{"compound": "Ni2SeS3", "space_group": "P-3m1", "method": "optB88-vdW", "N(E) within ~0.4 eV of EF [states/eV per atom]": 0.436}
{"compound": "Pt5AgZn6", "space_group": "Cmmm", "system": "(010) surface, 18.0 Å film", "method": "HSE06", "N(E) within ~0.2 eV of EF [states/eV per atom]": 0.228}
{"compound": "(11-20) intermetallic Fe2Co2Ni surface", "space_group": "No. 160", "system": "3.7 Å thick", "method": "HSE06", "remark": "doubtful", "WF [eV]": 3.88}
{"compound": "CuHgSI", "space_group": "Pna21", "method": "HSEsol", "calculated band gap [eV]": 1.70}
{"compound": "HfNbInC (hafnium niobium indium carbide)", "space_group": "No. 164", "system": "(11-20) facet, 6.4 Å thick", "method": "HSE06", "WF [eV]": 3.49}
{"compound": "FeIrO4 (iron iridium oxide)", "space_group": "No. 109", "method": "HSE06", "N(E) within ~0.4 eV of EF [states/eV per atom]": 0.016, "largest local magnetic moment (spin contribution) [μB]": 1.792}
{"compound": "intermetallic Cs3Rb2AuBi2", "space_group": "No. 166", "method": "PBEsol", "orientationally averaged effective hole mass (harmonic average) [m_0]": 0.850, "VRH shear modulus G [GPa]": 6.15, "E_Hill [GPa]": 16.06, "stiffness matrix element C11 [GPa]": 26.23, "stiffness matrix element C12 [GPa]": 11.01, "stiffness matrix element C13 [GPa]": 4.14}
{"compound": "HgZn4Se2Te3", "space_group": "Cm", "system": "neutral Se vacancy (next to 1 Hg and 3 Zn), 30-atom cell", "method": "PBEsol", "calculated electronic gap between occupied and empty levels [eV]": 0.000}
{"compound": "intermetallic Au4AgCu2Sn5", "space_group": "No. 156", "system": "neutral Ag_Sn (site 5 of 5), 36-atom cell, μi = μi(pure element)", "method": "LDA", "remark": "doubtful: it includes the strain energy of another functional's geometry", "formation energy [eV]": 0.91}
{"compound": "anti-ThCr2Si2-type La2BiO2", "method": "SG4", "N(E) within ~0.4 eV of EF [states/eV per atom]": 0.171}
{"compound": "Ca2Pt2Pd2P3 (calcium platinum palladium phosphide)", "space_group": "No. 119", "system": "(100) facet, 8.2 Å thick", "method": "HSE06", "N(E) within ~0.2 eV of EF [states/eV per atom]": 0.370}
{"compound": "intermetallic ZrRhAl2", "space_group": "No. 123", "method": "r2SCAN+SOC", "N(E) within ~0.4 eV of EF [states/eV per atom]": 0.537}
{"compound": "Au2GaTe3 (gold gallium telluride)", "space_group": "No. 9", "method": "r2SCAN+SOC", "remark": "doubtful: it includes the strain energy of another functional's geometry", "heat of formation [eV/atom]": -0.17}
{"compound": "Zn2PSb3", "space_group": "No. 36", "method": "r2SCAN", "mean atomic volume [Å3/atom]": 27.4}
{"compound": "LaScNiP2 (lanthanum scandium nickel phosphide)", "space_group": "No. 186", "system": "(10-10) facet, 10.4 Å thick", "method": "r2SCAN", "WF [eV]": 3.13}
{"compound": "laitakarite (Bi4Se3)", "space_group": "No. 166", "method": "HISS", "calculated electronic gap between occupied and empty levels [eV]": 0.000}
{"compound": "(010) Cd3Se2Te surface", "space_group": "No. 43", "system": "13.2 Å thick", "method": "HSE06", "γ_surf [J m-2]": 0.26}
{"compound": "intermetallic CaZn3Ga", "space_group": "No. 42", "method": "BEEF-vdW", "N(E) within ~0.4 eV of EF [states/eV per atom]": 0.418}
{"compound": "intermetallic CrFe2Pd8", "space_group": "No. 12", "method": "HISS", "remark": "not the ground state", "N(E) within ~0.4 eV of EF [states/eV per atom]": 0.263, "spin polarization near the Fermi level [%]": -16.75, "largest local magnetic moment (spin contribution) [μB]": 3.652}
{"compound": "(110) intermetallic MgYNiCu surface", "space_group": "No. 216", "system": "4.6 Å thick", "method": "r2SCAN+rVV10", "remark": "doubtful: the k-mesh, or the interpolation on it, may be too coarse", "N(E) within ~0.2 eV of EF [states/eV per atom]": 0.704}
{"compound": "VSnO4 (vanadium tin oxide)", "space_group": "No. 65", "method": "HISS", "calculated band gap [eV]": 4.04}
{"compound": "BaAu2GaGe (barium gold gallium germanide)", "space_group": "No. 119", "method": "SevenNet-0 (machine-learned potential)", "VRH shear modulus G [GPa]": 15.35, "E_Hill [GPa]": 42.65, "stiffness matrix element C11 [GPa]": 86.72, "stiffness matrix element C12 [GPa]": 54.26, "stiffness matrix element C13 [GPa]": 55.37, "stiffness matrix element C33 [GPa]": 77.47}
{"compound": "(11-20) MgCd2SSe2 surface", "space_group": "No. 156", "system": "7.8 Å thick", "method": "r2SCAN", "calculated direct band gap [eV]": 1.989}
{"compound": "indium germanate (In2Ge2O7)", "space_group": "No. 227", "system": "Ca_In, 1/8 substitution", "experiment": "undoped In2Ge2O7 (C2/m): band gap 4.43 eV", "method": "DD-r2SCANH", "remark": "doubtful: the k-mesh, or the interpolation on it, may be too coarse", "calculated largest spacing between adjacent energy levels near the Fermi level [eV]": 3.258, "calculated electronic gap between occupied and empty levels [eV]": 0.000}